Computed values

Crystal  Symmetry  Case  Method  Remark  Result
Ga7AlSb8  F-43m  V on Ga's site, site 24g at 0.0 0.25 0.25  r²SCAN+rVV10 with HSE06 band edges  further charges may be stable  zero phonon line (hole capture at charge -1) 0.71 eV; relaxation energy (hole capture at charge -1) 0.12 eV; mean phonon energy (hole capture at charge -1) 14 meV; lower bound on the Huang Rhys factor (hole capture at charge -1) 8.6; classical barrier to nonradiative capture (hole capture at charge -1) 0.71 eV; emission peak if radiative (hole capture at charge -1) 0.59 eV
shandite-type Tl$_{2}$Ni$_{3}$S$_{2}$  -  (0001) slab, top layer a half layer of Tl, then S  r2SCAN meta-GGA  -  tensile surface stress averaged over directions 1.4 N/m
Hf$_{0.75}$V$_{0.25}$O$_{2}$  No. 14  disordered solid solution  r2SCAN meta-GGA  -  mean sizes of spin moments in atomic spheres (V) 0.77 μB
Nb$_{8}$Cu$_{2}$O$_{21}$  No. 12  -  r2SCAN meta-GGA  -  energy above hull 12 meV/atom; cohesive energy 6.48 eV/atom; density 5.87 g/cm³
Sc$_{2}$Se$_{2}$S  No. 12  (010) slab, top layer ScSe$_{2}$, then Sc$_{2}$S$_{2}$  r2SCAN meta-GGA  -  surface energy 0.5 J/m2
Nb$_{5}$N$_{6}$  No. 193  (10$\bar{1}$0) slab, top layer a half layer of NbN$_{2}$, then Nb$_{2}$N$_{2}$  r2SCAN meta-GGA  -  surface energy 2.5 J/m2
RbSb2  C2/m  Se on Sb's site, site 4i at 0.43 0 0.18, in the growth that favours it most  r²SCAN+rVV10 with HSE06 band edges  -  formation energy with Fermi level in mid gap 1.01 eV
YSeO$_{4}$F  No. 12  V$_{\mathrm{Y}}^{0}$, at the Y-rich extreme  r2SCAN meta-GGA  -  formation energy 17.6 eV
Al$_{9}$Co$_{2}$  No. 14  V$_{\mathrm{Co}}^{0}$, at the Co-rich extreme  r2SCAN meta-GGA  -  formation energy 2.5 eV
WSrON$_{2}$  No. 1  S$_{\mathrm{N}}$, Wyck. 1a, frac. coords. 0.26 0.71 0.74  HSE06 hybrid DFT  -  transition level above valence band (+1/-1) 1.24 eV; transition level below conduction band (+1/-1) 0.17 eV
beta-Si3N4  P63/m  B on Si's site next to C on Si's site  HSE06 hybrid DFT  -  transition level above valence band (+1/0) 0.59 eV; transition level below conduction band (+1/0) 5.18 eV; transition level above valence band (0/-1) 1.41 eV; transition level below conduction band (0/-1) 4.37 eV; transition level above valence band (-1/-2) 4.43 eV; transition level below conduction band (-1/-2) 1.35 eV
LaPS$_{4}$  No. 142  Li$_{\mathrm{i}}$, Δμ at the growth limit of lowest defect ΔH$_{f}$  r²SCAN+rVV10 with HSE06 band edges  further charges may be stable  formation energy with Fermi level in mid gap 0.26 eV
InLaSrO$_{4}$  No. 29  Mg$_{\mathrm{La}}$  r²SCAN with HSE06 band edges  -  emission width at 300 K (electron capture at charge 0) 0.68 eV
Al$_{3}$CuP$_{2}$Se$_{2}$  No. 115  V$_{\mathrm{P}}$, Δμ at the growth limit of lowest defect ΔH$_{f}$  r²SCAN with HSE06 band edges  further charges may be stable  formation energy with Fermi level at valence band top (charge +1) 3.19 eV; formation energy with Fermi level at valence band top (charge 0) 4.25 eV; formation energy with Fermi level at valence band top (charge -1) 5.20 eV; formation energy with Fermi level at valence band top (charge -2) 7.23 eV; formation energy with Fermi level at valence band top (charge -3) 9.25 eV
Nb$_{3}$In$_{2}$F$_{9}$  No. 12  (110) slab, top layer InF, then F  r2SCAN meta-GGA  -  surface energy 0.1 J/m2
ordered HgGeAs1.5P0.5  C2, No. 5  (1 0 0) face, outermost layer half a layer of As, subsurface HgGe  r²SCAN+rVV10  -  outer atoms move out from slab middle (As) 0.13 Å
MgTi2(PO4)3  R-3c  (10-14) surface, ending in O over TiO, from the bulk band edges  r2SCAN meta-GGA  -  ionization potential 4.6 eV
C$_{12}$H$_{12}$HoNaO$_{12}$  No. 20  (021) slab, top layer HO (out of CHO$_{2}$), then O, a half layer of O, CO (out of CHO$_{2}$) and C$_{2}$H$_{2}$  r²SCAN+rVV10  -  surface energy 0.5 J/m2
AlSnSbO6  P-31c  Mg on Al's site  r²SCAN with HSE06 band edges  further charges may be stable  unpaired electrons (charge 0) 1; unpaired electrons (charge -1) 0.00
Y2FeGa8  P4/mmm  (101) surface, ending in half a plane of Ga over Ga and Y  r2SCAN meta-GGA  -  surface energy 1.2 J/m2
VSe4  C2/c  (010) surface, ending in Se over 2 Se  r²SCAN+rVV10  -  outer atoms move out from slab middle (Se) 0.01 Å
M'-TaYO$_{4}$  -  Y$_{\mathrm{i}}$, Δμ at the growth limit of lowest defect ΔH$_{f}$  r²SCAN with HSE06 band edges  -  formation energy with Fermi level in mid gap 2.83 eV
Ge$_{7}$Si$_{25}$  No. 1  (010) slab, top layer Ge$_{2}$Si$_{6}$, then Ge$_{2}$Si$_{6}$ and GeSi$_{7}$, from the bulk band edges  r2SCAN meta-GGA  -  ionization potential 5.0 eV
CuNbO3  P21/c  (010) surface, ending in 2 O over O  r2SCAN meta-GGA  -  tensile surface stress averaged over directions 0.9 N/m
SnBa$_{3}$TeS$_{4}$  No. 63  Sn$_{\mathrm{Ba}}$, Wyck. 4c, x/a = 0, y/b = 0.05, z/c = 0.25  r²SCAN+rVV10 with HSE06 band edges  further charges may be stable; From another starting structure this defect rearranged the whole cell, so a lower form exists, its energies are upper limits, and its levels may be wrong  emission width at 300 K (electron capture at charge +1) 0.42 eV
AlYSr$_{2}$S$_{5}$  No. 36  (010) slab, top layer S, then S, from the bulk band edges  r2SCAN meta-GGA  -  electron affinity 4.4 eV
pyrochlore Hf$_{2}$La$_{2}$O$_{7}$  -  V$_{\mathrm{Hf}}$  r²SCAN with HSE06 band edges  -  transition level above valence band (+1/0) 1.64 eV; transition level below conduction band (+1/0) 4.34 eV; transition level above valence band (0/-1) 1.65 eV; transition level below conduction band (0/-1) 4.33 eV
BaSiN2  Cmce  S on N's site, site 8f at 0 0.1 0.42  r²SCAN with HSE06 band edges  further charges may be stable  transition level above valence band (+1/-1) 3.35 eV; transition level below conduction band (+1/-1) 0.78 eV
Bi2Se2S  Pnma  Se on Bi's site, site 4c at 0.34 0.25 0.96, in the growth that favours it most  r²SCAN+rVV10 with HSE06 band edges  -  formation energy with Fermi level in mid gap 0.83 eV
beta-TeO$_{3}$  -  V$_{\mathrm{Te}}^{0}$, at the Te-rich extreme  r2SCAN meta-GGA  -  unrelaxed formation energy 13.15 eV; change of net moment 2 μB
NpCl$_{4}$  No. 141  (100) slab, top layer Cl, then NpCl$_{2}$  r²SCAN+rVV10  -  outer atoms move out from slab middle (Cl) -0.22 Å
AlPS$_{4}$  No. 112  (001) slab, top layer 2 S, then AlP, from the bulk band edges  HSE06 hybrid DFT  -  electron affinity 3.1 eV